First-principles data

tetragonal Pd2Pt in I4/mmm by r2SCAN meta-GGA -> PDOS(E_F) of palladium 4d orbitals per eV per atom of Pd 1.26, PDOS(E_F) of platinum 5d orbitals per eV per atom of Pt 1.35
monoclinic antimony telluride iodide in C2/m by r²SCAN+rVV10 -> iodine electric field gradient (V_zz) -20.6 ×10²¹ V/m², I-site field-gradient asymmetry parameter 0.67, abs(C_Q) for I 343 MHz, position of the highest-frequency peak in the iodine NQR spectrum 95.8 MHz
Y3Ag in Immm by r2SCAN meta-GGA -> small-sphere absorption in water over the 400–700 nm range 23 μm²/μm³, small-sphere absorption in water over the 700–1350 nm range 8.0 μm²/μm³
monoclinic C12H30I4N2 in C2/m by r²SCAN+rVV10 -> iodine 5p occupation number per atom 5.4, VBM-referenced center of mass of the occupied I 5p partial DOS -0.83 eV
triclinic C24H16Au2N8Pt in P-1 by HSE06 hybrid DFT -> computed smallest direct band-gap energy E_g,dir 2.68 eV, computed band gap including spin-orbit coupling 2.48 eV, computed minimum vertical band gap in the presence of SOC 2.56 eV
tetragonal Cu9In11Se20 in I-4 by r²SCAN+rVV10 -> energy above the hull (EAH) 46 meV per atom, atomisation energy per atom 3.51 eV atom⁻¹, mass density 5.67 g/cm³
orthorhombic Ca2LaVN4 in Pmn2_1 by r2SCAN meta-GGA -> lanthanum 5d occupation number per atom 1.6, VBM-referenced center of mass of the occupied La 5d partial DOS -2.14 eV, lanthanum 4f occupation number per atom 0.2, VBM-referenced center of mass of the occupied La 4f partial DOS -1.40 eV, vanadium 3d occupation number per atom 3.3, VBM-referenced center of mass of the occupied V 3d partial DOS -2.56 eV
tetragonal Y2Nb2Ge2C in I4/mmm by r2SCAN meta-GGA -> yttrium 4d occupation number per atom 2.0, normalized first moment of the occupied Y 4d projected density of states about E_F -2.38 eV, niobium 4d occupation number per atom 4.1, normalized first moment of the occupied Nb 4d projected density of states about E_F -2.82 eV, germanium 4s occupation number per atom 1.3, normalized first moment of the occupied Ge 4s projected density of states about E_F -8.93 eV